formula & space group & functional & adsorption energy of whole H2O in r2SCAN [eV] \\
\hline
orthorhombic Rb2MgAlGe2(010) surface & Pccm, orthorhombic & r²SCAN & -0.62 \\